Compound	System	Method	Remark	Result
aminated (001) surface of monoclinic HfO2 with bridging NH2 and OH densities of 3.8 and 3.8 nm⁻², respectively	HfCl4 adsorbed on a full inhibitor layer of aniline (bound by aniline + NH2* → C6H6N* + NH3; 3.8 per nm²), lateral cell area: 1.06 nm²	r2SCAN+rVV10	the slab has a lower form	shortest Hf–C distance between the molecule and an inhibitor (Hf in the molecule, C in the inhibitor) 2.61 Å; d_min(Cl_molecule–Hf_surface) 2.79 Å; height of the precursor Hf atom above the topmost heavy atom of the undisturbed layer -0.9 Å; total Bader charge of the adsorbed molecule -0.21 e
amorphous InGaZnO4 surface with an OH density of 6.9 nm⁻²	reaction O-H* + Ru(dmbd)(CO)3 → O-Ru(CO)3(dmbd·H)* (Ru(dmbd)(CO)3 = tricarbonyl(2,3-dimethylbutadiene)ruthenium), 1.16 nm² supercell, gas pressure 10 Pa	transition-state theory on optB88-vdW//r2SCAN+rVV10	r2SCAN+rVV10 missed its lab check on sticking probabilities; a lower path may exist; one patch of a glass that a learned potential made; the slab has a lower form; with estimated vibrations	log10 of the rate constant from the adsorbed state in s⁻¹ at 250 °C -4.1
OH-covered wurtzite CoO(0001) (5.7 bridging OH/nm²) as a model for the native oxide on Co	bis(dimethylamino)dimethylsilane adsorbed, lateral cell area: 1.40 nm²	rev-vdW-DF2//r2SCAN+rVV10	not checked against measurements; includes a rearrangement of the surface; this method nearly closes the oxide's gap	energy change on adsorption of the intact molecule (negative if bound) -0.71 eV
Cu (100), bare	tricarbonyl(trimethylenemethane)ruthenium adsorbed, lateral cell area: 1.01 nm²	optB88-vdW//r2SCAN+rVV10	not checked against measurements; the adsorbed molecule has a nearly broken bond	energy change on adsorption of the intact molecule (negative if bound) -1.36 eV
amorphous MoO3 with 4.1 OH per nm² (a model of molybdenum's native oxide)	reaction C4H12NSi* + H2O → C4H13NOSi + H* at a full inhibitor layer of bis(dimethylamino)dimethylsilane (bound by SiMe2(NMe2)2 + H* → SiC4H12N* + C2H7N; 2.0 per nm²), 1.46 nm² cell	rev-vdW-DF2//r2SCAN+rVV10	r2SCAN+rVV10 missed its lab check on layers' densities and losses; one patch of a glass that a learned potential made	reaction energy including product desorption, relative to the separated reactants 0.84 eV
bare RuO2(110) surface	reaction Hf(NMe2)4 → C8H23HfN4* + H* (by C-H scission; Hf(NMe2)4 = tetrakis(dimethylamido)hafnium), lateral cell area: 1.18 nm²	rev-vdW-DF2//r2SCAN+rVV10	not checked against measurements; its electronic state is in doubt; r2SCAN+rVV10's magnetism here may be an artefact	reaction energy from the separated reactants to the adsorbed products -4.30 eV
hydroxylated hexagonal La2O3(0001), with 10.0 OH per nm²	reaction Ru(tmm)(CO)3 → Ru(tmm)(CO)2* + CO (Ru(tmm)(CO)3 = tricarbonyl(trimethylenemethane)ruthenium), 1.20 nm² cell	ωB97M-V//r2SCAN+rVV10	r2SCAN+rVV10 missed its lab check on barriers; a lower path may exist; includes a rearrangement of the surface; other bonds change too; the slab has a lower form; the surface has many forms, and lower ones may exist	activation barrier relative to the adsorbed state 1.55 eV
Si(100)-(2×1), with one NH2 and one H on each dimer, and every NH2 on the same side of the row	reaction Si-H* + MoCl5 → Si-Cl* + MoHCl4, 1.18 nm² cell	r2SCAN+rVV10	-	dTS(Si–Cl) of the bond formed in the reaction 2.22 Å; dTS(Mo–H) of the bond formed in the reaction 1.75 Å; dTS(Si–H) of the bond cleaved in the reaction 2.04 Å; lower bound on the saddle-point imaginary frequency 58 1/cm
bare TiN(100) surface	reaction CHO2* + H2 → HCOOH + H* at a full inhibitor layer of HCOOH (bound by HCOOH → CHO2* + ½ H2; 5.6 per nm²), 1.78 nm² supercell, gas pressure 10 Pa	transition-state theory on r2SCAN+rVV10	this method missed its lab check on layers' densities and losses; a higher saddle may lie on the way	log₁₀ of the net reaction rate per surface site (s⁻¹) at 150 °C, side reactions ignored -26.9; log₁₀ of the net reaction rate per surface site (s⁻¹) at 250 °C, side reactions ignored -20.3; log₁₀ of the net reaction rate per surface site (s⁻¹) at 350 °C, side reactions ignored -15.8; log₁₀ of the net reaction rate per surface site (s⁻¹) at 450 °C, side reactions ignored -12.6
amorphous WO3 with 4.1 OH per nm² (a model of tungsten's native oxide), carrying the product of O-H* + Ru(acac)2(CO)2 → O-Ru(acac)(CO)2* + Hacac	reaction Ru(acac)(CO)2* + H2 → RuH(CO)2* + Hacac, 1.46 nm² supercell, gas pressure 10 Pa	transition-state theory on rev-vdW-DF2//r2SCAN+rVV10	not checked against measurements; a lower path may exist; one patch of a glass that a learned potential made; the precursor's own reaction is doubtful	Arrhenius activation energy of the reaction from the adsorbed state at 250 °C 1.44 eV; log10 of the rate constant from the adsorbed state in s⁻¹ at 250 °C -3.2; log10 of the reverse rate constant in s⁻¹ at 250 °C 2.1; log10 of the reaction probability at 250 °C -16.9
hydroxylated rutile SnO2(110), with 4.7 terminal OH and 4.7 bridging OH per nm²	bis(cyclopentadienyl)ruthenium adsorbed, lateral cell area: 1.29 nm²	rev-vdW-DF2//r2SCAN+rVV10	not checked against measurements; an electron probably moves on adsorption; sensitive to the slab's thickness	energy change on adsorption of the intact molecule (negative if bound) -0.63 eV
hydroxylated monoclinic ZrO2(-111), with 4.5 bridging OH per nm²	reaction O-H* + Ru(cymene)(chd) → O-Ru(cymene)(chd·H)* (Ru(cymene)(chd) = (1,3-cyclohexadiene)(p-cymene)ruthenium), 1.33 nm² cell, gas at 10 Pa	transition-state theory on ωB97M-V//r2SCAN+rVV10	r2SCAN+rVV10 missed its lab check on sticking probabilities; a lower path may exist; the saddle may be that of another motion; with estimated vibrations	log10 of the rate constant from the adsorbed state in s⁻¹ at 250 °C 2.5
amorphous Ta2O5 with 4.7 OH per nm², carrying the product of O-H* + Ru(EtCp)(dmpd) → O-Ru(EtCp)* + Hdmpd	reaction Ru(EtCp)* + H2 → RuH* + EtCpH, 1.27 nm² cell, gas at 10 Pa	transition-state theory on HSE06-D3(BJ)//r2SCAN+rVV10	not checked against measurements; a bond of the adsorbed molecule is much longer than in the gas; from a constrained structure, not a true saddle; one patch of a glass that a learned potential made; the precursor's own reaction is doubtful; the slab has a lower form; with estimated vibrations	log10 of the rate constant from the adsorbed state in s⁻¹ at 250 °C 4.8
(2×1)-O/Mo(110) with 1/2 ML of O at 3-fold sites	reaction Ru(tmm)(CO)3 → Ru(tmm)(CO)2* + CO* (Ru(tmm)(CO)3 = tricarbonyl(trimethylenemethane)ruthenium), lateral cell area: 1.12 nm²	optB88-vdW//r2SCAN+rVV10	r2SCAN+rVV10 missed its lab check on barriers	transition-state energy referenced to the reactants at infinite separation -0.41 eV
amorphous SiO2 surface with an OH density of 4.1 nm⁻²	reaction O-H* + SiH2I2 → O-SiHI2* + H2 at a full inhibitor layer of (dimethylamino)trimethylsilane (bound by SiMe3(NMe2) + H* → SiC3H9* + C2H7N; 2.8 per nm²), less one molecule per cell,, 1.45 nm² supercell, gas pressure 10 Pa	transition-state theory on HSE06-D3(BJ)//r2SCAN+rVV10	not checked against measurements; a higher saddle may lie on the way; an unconfirmed saddle; one patch of a glass that a learned potential made; the slab has a lower form; with estimated vibrations	log10 of the rate constant from the adsorbed state in s⁻¹ at 400 °C -1.5
Co (0001), bare	reaction HfCl4 → HfCl3* + Cl* at a full inhibitor layer of trimethoxy(propyl)silane (bound by Si(nPr)(OMe)3 → SiC6H15O3* + ½ H2; 1.4 per nm²), 1.47 nm² supercell, gas pressure 10 Pa	transition-state theory on optB88-vdW//r2SCAN+rVV10	not checked against measurements; a higher saddle may lie on the way; no saddle was found; the product can fall back, so it assumes a further step that takes 1 s; the products lie above the transition state; with estimated vibrations	log₁₀ of the net reaction rate per surface site (s⁻¹) at 150 °C, side reactions ignored -11.7; log₁₀ of the net reaction rate per surface site (s⁻¹) at 250 °C, side reactions ignored -9.5; log₁₀ of the net reaction rate per surface site (s⁻¹) at 350 °C, side reactions ignored -8.0
W (110), bare	reaction [C4H9S]* + MoO2Cl2 → Cl* + [C4H9S]MoO2Cl* at a full inhibitor layer of butanethiol (bound by BuSH → C4H9S* + ½ H2; 6.1 per nm²), 1.48 nm² supercell, gas pressure 10 Pa	transition-state theory on optB88-vdW//r2SCAN+rVV10	not checked against measurements; from a constrained structure, not a true saddle; the adsorbed precursor is ionized, so this holds only at about one per cell; the top may be a constrained point on the way into the layer; with estimated vibrations	log₁₀ of the net reaction rate per surface site (s⁻¹) at 250 °C, side reactions ignored -19.1; log₁₀ of the net reaction rate per surface site (s⁻¹) at 400 °C, side reactions ignored -15.0; log₁₀ of the net reaction rate per surface site (s⁻¹) at 550 °C, side reactions ignored -12.3
model native oxide of Cu: Cu2O(100), bridging OH coverage 5.6 per nm²	bis(ethylcyclopentadienyl)ruthenium adsorbed on a full inhibitor layer of 3-hexyne (bound by hexyne + H* → C6H11*; 2.8 per nm²), less one molecule per cell,, lateral cell area: 1.43 nm²	optB88-vdW//r2SCAN+rVV10	not checked against measurements	energy change on adsorption of the intact molecule (negative if bound) -1.32 eV
Ru(0001)-(2×2)-O (0.25 ML, hcp sites)	reaction Hf(NMe2)4 → C8H23HfN4* + H* (by C-H scission, on the surface's metal atoms; Hf(NMe2)4 = tetrakis(dimethylamido)hafnium) at a full inhibitor layer of aniline (bound by aniline → C6H6N* + ½ H2; 4.0 per nm²), less one molecule per cell,, lateral cell area: 1.76 nm²	r2SCAN+rVV10	-	Bader charge of the reacting Ru atom at the transition state 0.05 e; Bader charge of the reacting C atom at the transition state 0.47 e; Bader charge of the reacting H atom at the transition state -0.17 e
H/Si0.5Ge0.5(100)-(2×1) (two H per dimer, one on each atom)	reaction Ge-H* + Ru(dmbd)(CO)3 → Ge-Ru(CO)3(dmbd·H)* (Ru(dmbd)(CO)3 = tricarbonyl(2,3-dimethylbutadiene)ruthenium), 1.22 nm² supercell, gas pressure 10 Pa	transition-state theory on r2SCAN+rVV10	this method missed its lab check on sticking probabilities; one random arrangement of the alloy; the product can fall back, so it assumes a further step that takes 1 s; the saddle may be that of another motion	log₁₀ of the net reaction rate per surface site (s⁻¹) at 150 °C, side reactions ignored -11.9; log₁₀ of the net reaction rate per surface site (s⁻¹) at 250 °C, side reactions ignored -10.7; log₁₀ of the net reaction rate per surface site (s⁻¹) at 350 °C, side reactions ignored -11.1; log₁₀ of the net reaction rate per surface site (s⁻¹) at 450 °C, side reactions ignored -11.4
bare C54-TiSi2(001)	tetrakis(dimethylamido)hafnium adsorbed on a full inhibitor layer of ethanol (bound by EtOH → C2H5O* + H*; 5.1 per nm²), less one molecule per cell,, 1.57 nm² cell	transition-state theory on rev-vdW-DF2//r2SCAN+rVV10	not checked against measurements; the slab has a lower form; with estimated vibrations	base-10 logarithm of the rate constant for desorption of the intact molecule in s⁻¹ at 150 °C 11.8
GaN(0001), with OH on three in four of the top Ga atoms and H2O on the rest	reaction O-H* + Ru(tmm)(CO)3 → O-Ru(CO)3(tmm·H)* (Ru(tmm)(CO)3 = tricarbonyl(trimethylenemethane)ruthenium), 1.05 nm² cell, gas at 10 Pa	transition-state theory on HSE06-D3(BJ)//r2SCAN+rVV10	r2SCAN+rVV10 missed its lab check on sticking probabilities; includes a surface proton's move; other bonds change too; the polar slab has an unscreened field; the product can fall back, so it assumes a further step that takes 1 s; the slab has a lower form; with estimated vibrations	log₁₀ of the net reaction rate per surface site (s⁻¹) at 150 °C, side reactions ignored -15.3; log₁₀ of the net reaction rate per surface site (s⁻¹) at 250 °C, side reactions ignored -15.1; log₁₀ of the net reaction rate per surface site (s⁻¹) at 350 °C, side reactions ignored -14.9; log₁₀ of the net reaction rate per surface site (s⁻¹) at 450 °C, side reactions ignored -14.8
bare TaN(100) (cubic, distorted)	reaction Mo(C6H6)2 → Mo(C6H6)* + C6H6*, 1.54 nm² supercell, gas pressure 10 Pa	transition-state theory on optB88-vdW//r2SCAN+rVV10	r2SCAN+rVV10 missed its lab check on sticking probabilities; a lower, reacted state exists; from a constrained structure, not a true saddle; the ideal slab's distortion is peculiar to this cell; with estimated vibrations	log10 of the reverse rate constant in s⁻¹ at 250 °C -13.1
Rh (111), bare	reaction SiMe3(NMe2) → SiMe3* + NMe2* (SiMe3(NMe2) = (dimethylamino)trimethylsilane), lateral cell area: 0.99 nm²	r2SCAN+rVV10	this method missed its lab check on barriers; from a constrained structure, not a true saddle; r2SCAN+rVV10's magnetism here may be an artefact	activation barrier relative to the adsorbed state 0.34 eV; transition-state energy referenced to the reactants at infinite separation -1.19 eV
Ir (111), bare	reaction MoO2Cl2 → MoO2Cl* + Cl* at a full inhibitor layer of butanethiol (bound by BuSH → C4H9S* + ½ H2; 5.7 per nm²), less one molecule per cell,, lateral cell area: 1.59 nm²	optB88-vdW//r2SCAN+rVV10	not checked against measurements; from a constrained structure, not a true saddle; the top may be a constrained point on the way into the layer	transition-state energy referenced to the reactants at infinite separation -0.59 eV; shift of the transition-state energy by the inhibitor, inhibited less uninhibited surface, each at its best site 1.21 eV
bare β-Mo2N(001)	reaction Hf(NMe2)4 → Hf(NMe2)3* + NMe2* (Hf(NMe2)4 = tetrakis(dimethylamido)hafnium), 1.44 nm² cell, gas at 10 Pa	transition-state theory on r2SCAN+rVV10	this method missed its lab check on sticking probabilities; its electronic state is in doubt; r2SCAN+rVV10's magnetism here may be an artefact; the saddle may be that of another motion; the slab has a lower form; with estimated vibrations	base-10 logarithm of the Arrhenius A factor for reaction from the adsorbed precursor state in s⁻¹ at 250 °C 12.8; log10 of the rate constant from the adsorbed state in s⁻¹ at 250 °C 6.1
amorphous Al2O3 surface with an OH density of 7.2 nm⁻²	reaction O-H* + SiMe2(C2H4CF3)(NMe2) → O-SiMe2(C2H4CF3)* + HNMe2 (SiMe2(C2H4CF3)(NMe2) = (dimethylamino)dimethyl(3,3,3-trifluoropropyl)silane), lateral cell area: 1.11 nm²	HSE06-D3(BJ)//r2SCAN+rVV10	not checked against measurements; one patch of a glass that a learned potential made; the slab has a lower form	reaction energy from the separated reactants to the adsorbed products -2.07 eV; product desorption energy 0.84 eV